Computed values

We ran DFT-PBEsol on Ca2SnGeP4 (I-4, no. 82) (remark: doubtful: the cell is unstable against strain in DFT) and found that its elastic constant C11 is 123.6 GPa, its elastic constant C12 is 50.44 GPa, its elastic constant C13 is 35.88 GPa, its elastic constant C33 is 34.25 GPa and its elastic constant C44 is 14.60 GPa.

We ran PET-OMat-S (machine-learned potential) on RbZnSb (F-43m) (remark: doubtful: the cell is unstable against strain in DFT) and found that its elastic constant C11 is 57.92 GPa, its elastic constant C12 is 5.32 GPa and its elastic constant C44 is -18.77 GPa.

When LuAl2Ga2N5 (R3m, no. 160) is calculated with DFT-PBEsol (remark: doubtful: the cell is unstable against strain in DFT), the elastic constant C11 is 297.7 GPa, the elastic constant C12 is 121.7 GPa, the elastic constant C13 is 84.55 GPa, the elastic constant C33 is 373.2 GPa and the elastic constant C44 is -20.25 GPa.

We ran PET-OMat-S (machine-learned potential) on Cd5Al3 (P4/mmm, no. 123) and found that its elastic constant C11 is 52.02 GPa, its elastic constant C12 is 52.64 GPa, its elastic constant C13 is 45.92 GPa, its elastic constant C33 is 47.87 GPa and its elastic constant C44 is -1.35 GPa.

We ran PET-OMAD-S (machine-learned potential) on AlB3N3As (R3m, no. 160) and found that its elastic constant C11 is 217.1 GPa, its elastic constant C12 is 252.6 GPa, its elastic constant C13 is 116.6 GPa, its elastic constant C33 is 514.9 GPa and its elastic constant C44 is 84.35 GPa.

We ran DFT-PBEsol on WPtCuZn (F-43m, no. 216) (remark: doubtful: the cell is unstable against strain in DFT) and found that its elastic constant C11 is 212.3 GPa, its elastic constant C12 is 231.0 GPa and its elastic constant C44 is 98.24 GPa.

When KPbIrH6 (F-43m) is calculated with SevenNet-0 (machine-learned potential), the elastic constant C11 is 48.80 GPa, the elastic constant C12 is 22.54 GPa and the elastic constant C44 is -37.03 GPa.

When PbRhCl6 (R-3m) is calculated with SevenNet-l3i5 (machine-learned potential) (remark: doubtful: it relaxed to a cell whose proportions differ from the given one's by over 8%), the elastic constant C11 is 16.01 GPa, the elastic constant C12 is 8.78 GPa, the elastic constant C13 is 12.53 GPa, the elastic constant C33 is 57.07 GPa and the elastic constant C44 is 7.41 GPa.